Computed values

Q: What does DFT (r2SCAN) give for one impact of a neutral 25 eV O atom on β-Si3N4(0001) (clean, reconstructed surface) (incidence along the surface normal, lateral distance 1.78 Å to the N atom 0.8 Å below the top and 0.46 Å to the Si atom 1.9 Å below the top, slab temperature 0 K) (remark: not checked against measurements; one trajectory, not a mean)?
A: The irreversible energy change: relaxed slab with the O and all ejecta at rest, over the untouched slab and the free projectile is -4.31 eV.

Q: What does r2SCAN+rVV10 on r2SCAN geometries give for one impact of a neutral 25 eV Ar atom on adsorbate-free buckled-dimer Si(100)-p(2×2) surface (normal incidence aimed 1.31 Å from one Si and 0.90 Å from another, these lying 0.7 Å and 1.4 Å below the top respectively, slab at 0 K) (remark: not checked against measurements; one trajectory, not a mean)?
A: The lasting change in total energy on going from the undisturbed target and free incident particle to the relaxed target plus any departed particles at rest is 1.78 eV.

Task: estimate the DFT (r2SCAN) result for one impact of a neutral 25 eV Ar atom on pristine Al(100) (θ = 0°, trajectory passing 1.06 Å from one outermost Al and 1.96 Å from a second outermost Al, substrate at 0 K) (remark: not checked against measurements; one trajectory, not a mean).
Answer: lasting change in total energy on going from the undisturbed target and free incident particle to the relaxed target plus any departed particles at rest 1.06 eV

Q: What does PBEsol on r2SCAN geometries give for one impact of a neutral 5 eV H atom on pristine (-111) facet of m-HfO2 (incidence along the surface normal, lateral distance 0.80 Å to the O atom 1.2 Å below the top and 1.59 Å to the Hf atom 1.2 Å below the top, slab temperature 0 K) (remark: not checked against measurements; one trajectory, not a mean; too near zero to tell its sign)?
A: The irreversible energy change: relaxed slab with the H and all ejecta at rest, over the untouched slab and the free projectile is 0.01 eV.

Q: What does RPBE on r2SCAN geometries give for one impact of a neutral 50 eV Ar atom on pristine Cu(100) (θ = 0°, trajectory passing 0.95 Å from one outermost Cu and 1.75 Å from a second outermost Cu, substrate at 0 K) (remark: not checked against measurements; an atom ended towards the impact's periodic image; one trajectory, not a mean)?
A: The lasting change in total energy on going from the undisturbed target and free incident particle to the relaxed target plus any departed particles at rest is 0.56 eV.

Task: estimate the RPBE on r2SCAN geometries result for one impact of a neutral 35 eV Ar atom on bare amorphous Al2O3 (incident along the normal, aimed at a point 0.1 Å from the highest atom, which is O, on a line that passes 0.10 Å from O at the top and 1.49 Å from Al 0.5 Å below the top, slab at 0 K) (remark: not checked against measurements; one trajectory, not a mean; a learned potential made the glass).
Answer: lasting change in total energy on going from the undisturbed target and free incident particle to the relaxed target plus any departed particles at rest 1.81 eV

Task: estimate the RPBE on r2SCAN geometries result for one impact of a neutral 35 eV Ar atom on GaN(0001) with 0.75 ML Cl (three per four top-layer Ga atoms) (impact along the surface normal, aimed at 0.1 Å from the centre of the broadest gap between the top-lying atoms, b = 0.89 Å relative to Ga 0.1 Å below the top and b = 0.96 Å relative to N 0.7 Å below the top, slab at 0 K) (remark: not checked against measurements; a longer run might end differently; one trajectory, not a mean; too near zero to tell its sign).
Answer: lasting change in total energy on going from the undisturbed target and free incident particle to the relaxed target plus any departed particles at rest 0.01 eV

Q: What does DFT (r2SCAN) give for one impact of a neutral 50 eV Ar atom on α-quartz SiO2(0001), 9.7 geminal silanols/nm², after OH → Cl exchange of 6.3 per nm² (perpendicular incidence, aimed 0.1 Å off the highest Si atom, path 1.97 Å from Cl (2.7 Å above the top) and 1.32 Å from H (1.7 Å above the top), substrate at 0 K) (remark: not checked against measurements; a longer run might end differently; one trajectory, not a mean)?
A: The lasting change in total energy on going from the undisturbed target and free incident particle to the relaxed target plus any departed particles at rest is 3.44 eV.

Task: estimate the RPBE on r2SCAN geometries result for one impact of a neutral 75 eV Ar atom on single-layer MoS2 nanosheet (normal incidence (polar angle 0°), impact parameter 0.1 Å to the highest atom (S), 0.10 Å to top S and 1.73 Å to Mo 1.6 Å below the top, slab temperature 0 K) (remark: not checked against measurements; a longer run might end differently; one trajectory, not a mean).
Answer: lasting change in total energy on going from the undisturbed target and free incident particle to the relaxed target plus any departed particles at rest 5.08 eV